DFT results

We ran PET-OMAD-S (machine-learned potential) on Ca2SbCl(11-20) surface (space group P3m1) (9.2 Å film) and found that its γ_surf is 0.47 J m⁻².

We ran SevenNet-l3i5 (machine-learned potential) on ferroelectric orthorhombic ZrO2(100) surface (5.2 Å film) and found that its γ_surf is 0.95 J m⁻². Experimentally, ZrO2 (monoclinic, P21/c) has a mean surface energy of 2.9 J/m² (surface enthalpy, hydrated surface, averaged over facets, calorimetry on nanoparticles).

When ZrRuN2(11-20) surface (space group R-3m) (5.0 Å film) is calculated with PET-OMat-S+D3(BJ) (machine-learned potential), the γ_surf is 3.26 J m⁻².

When the (110) surface of chalcopyrite CuInS2 (space group I-42d) (5.9 Å film) is calculated with revPBE, the γ_surf is 0.36 J m⁻².

We ran PET-OMAD-S (machine-learned potential) on V2O5(010) surface (space group Pmmn) (5.8 Å film) and found that its γ_surf is 0.68 J m⁻².

When ordered CdS0.75Te0.25(11-20) surface (space group R-3m) (5.8 Å film) is calculated with r2SCAN, the γ_surf is 0.71 J m⁻².

When LuN(110) surface (space group Fm-3m) (10.1 Å film) is calculated with r2SCAN+rVV10 (remark: doubtful: it includes the strain energy of another functional's geometry), the γ_surf is 2.98 J m⁻².

We ran PBEsol on the (11-20) surface of Pb2SSe (space group R-3m) (6.4 Å film) and found that its γ_surf is 0.61 J m⁻².

We ran LDA on NiAs-type CrTe(10-10) surface (10.5 Å film) (remark: doubtful: it includes the strain energy of another functional's geometry) and found that its γ_surf is 0.71 J m⁻².

When NiIn2(101) surface (space group I4/mcm) (10.5 Å film) is calculated with r2SCAN (remark: doubtful: it includes the strain energy of another functional's geometry), the γ_surf is 0.79 J m⁻².

We ran MACE-MPA-0 (machine-learned potential) on the (100) surface of LaAgOS (space group P4/nmm) (8.2 Å film) and found that its γ_surf is 0.79 J m⁻².

We ran CHGNet 0.3.0 (machine-learned potential) on CoNiAs2(001) surface (space group Pnnm) (7.2 Å film) and found that its γ_surf is 0.82 J m⁻².

We ran PET-MAD-S 1.6+D3(BJ) (machine-learned potential) on rutile SnO2(001) surface (8.0 Å film) and found that its γ_surf is 2.39 J m⁻².

When ordered HgS0.5Se0.5(110) surface (space group Pmc21) (3.7 Å film) is calculated with PBEsol, the γ_surf is 0.15 J m⁻².

We ran PBEsol on Ni2TlS2(101) surface (space group I4/mmm) (7.1 Å film) and found that its γ_surf is 0.49 J m⁻².

When hcp In(0001) surface (10.5 Å film) is calculated with r2SCAN, the γ_surf is 0.33 J m⁻². In experiments on In (I4/mmm), the mean surface energy is 0.63 J/m² (generally measured just below the melting point).

We ran PBEsol on the (001) surface of CdO (space group Fm-3m) (21.5 Å film) (remark: doubtful: it includes the strain energy of another functional's geometry) and found that its γ_surf is 0.76 J m⁻². Experimentally, CdO (Fm-3m) has a mean surface energy of 0.5 J/m² (rough surface enthalpy from heat of dissolution of powder, heat of solution calorimetry).

We ran PBE on RhNiAl2(110) surface (space group P4/mmm) (8.4 Å film) and found that its γ_surf is 1.60 J m⁻².

When ZnSe(110) surface (8.0 Å film) is calculated with SevenNet-l3i5 (machine-learned potential), the γ_surf is 0.36 J m⁻². As measured, the (110) surface of ZnSe (F-43m) has a surface energy of 0.6 J/m² ((110) face, fracture energy, fracture experiments).

We ran PBE on Ga2AlAs3(100) surface (space group Imm2) (6.0 Å film) (remark: doubtful: it includes the strain energy of another functional's geometry) and found that its γ_surf is 0.65 J m⁻².

When the (100) surface of SrAuSi3 (space group I4mm) (4.4 Å film) is calculated with PBEsol, the γ_surf is 0.88 J m⁻².

When VCoSi(010) surface (space group Pnma) (5.3 Å film) is calculated with r2SCAN, the γ_surf is 3.19 J m⁻².

We ran r2SCAN on ordered Sn0.5Ge0.5Te(110) surface (space group P4/mmm) (12.2 Å film) (remark: doubtful: it includes the strain energy of another functional's geometry) and found that its γ_surf is 0.12 J m⁻².

When ordered Sc0.5In0.5N(10-10) surface (space group R-3m) (4.7 Å film) is calculated with PBEsol, the γ_surf is 2.47 J m⁻².

We ran LDA on Ge3SSeTe(11-20) surface (space group P3m1) (4.0 Å film) (remark: doubtful: it includes the strain energy of another functional's geometry) and found that its γ_surf is 0.33 J m⁻².

When the (100) surface of Pb5S2Se2Te (space group I4mm) (6.5 Å film) is calculated with PBEsol, the γ_surf is 0.47 J m⁻².

We ran LDA on MoCo2B4(100) surface (space group Immm) (6.0 Å film) and found that its γ_surf is 3.60 J m⁻².

When FeSi-type OsSi(001) surface (space group P213) (4.7 Å film) is calculated with r2SCAN (remark: doubtful: it includes the strain energy of another functional's geometry), the γ_surf is 2.68 J m⁻².

When NbMo(010) surface (space group Cmmm) (4.6 Å film) is calculated with PET-OMAD-S (machine-learned potential), the γ_surf is 2.52 J m⁻².

When the (11-20) surface of silver subfluoride (Ag2F) (6.1 Å film) is calculated with MACE-MPA-0 (machine-learned potential), the γ_surf is 0.65 J m⁻².

When Cs2O(11-20) surface (space group R-3m) (8.5 Å film) is calculated with PET-OMat-S+D3(BJ) (machine-learned potential), the γ_surf is 0.25 J m⁻².

When the (110) surface of Mo (space group Im-3m) (13.4 Å film) is calculated with optB86b-vdW (remark: doubtful: it includes the strain energy of another functional's geometry), the γ_surf is 3.23 J m⁻². In experiments on Mo (bcc, Im-3m), the mean surface energy is 2.2 J/m².